compound, symmetry, system, theory, remark, result, measured
Ca2SiS4, P21/m, -, vdW-DF-C09, -, hole mass (harmonic mean over directions) 0.766 m_e, -
HfInNaF6, P312, under biaxial strain of +1% in the (10-10) plane, DFT (PBEsol), -, "hole mass (harmonic mean over directions) 1.599 m_e; energy relative to the unstrained cell -0.011 meV/atom; mean in-plane stress, positive in tension 0.263 GPa", -
In3GaAl2Sb5P, Cm, on the lattice of In3GaAl2As5P, DFT (PBEsol), doubtful: this method may have relaxed the cell to another structure than the given one, hole mass (harmonic mean over directions) 0.223 m_e; median energy of the optical transitions 3.415 eV, -
Pt2SnSe6, C2/m, -, r2SCAN+rVV10, -, hole mass (harmonic mean over directions) 0.489 m_e, -
Pb7Se5Te2, R3m, -, DFT (PBEsol), -, hole mass (harmonic mean over directions) 0.486 m_e, -
Ba3GeSe4, P4/mmm, at the lattice parameters of Ba3GeS4, DFT (r2SCAN), -, hole mass (harmonic mean over directions) 0.276 m_e; median energy of the optical transitions 3.855 eV, -
C, C2/m, +1% uniaxial strain along [100], mBJ, -, hole mass (harmonic mean over directions) 0.548 m_e, "C (diamond, Fd-3m): hole mass 1.1 m_e (single crystal, effective mass from Hall data, natural p-type, Hall measurements)"
C5H8S3, C2/c, -, r2SCAN+rVV10, -, hole mass (harmonic mean over directions) 2.546 m_e, -